1. Ru2CuAl6 (C2/c): r2SCAN meta-GGA volumetric mass density 4.803 g/cc, average nearest-neighbor distance ⟨d_NN⟩ 2.508 angstrom, lattice constant a 7.153 angstrom, b lattice parameter 12.37 angstrom, c-axis lattice parameter 7.085 angstrom, conventional-cell β 109.4 deg
2. KTlInF7 (Imma), Imm2 order with 0% unlike pairs: r2SCAN meta-GGA (remark: doubtful) harmonic average of the effective mass of holes over crystal directions 4.557 m_0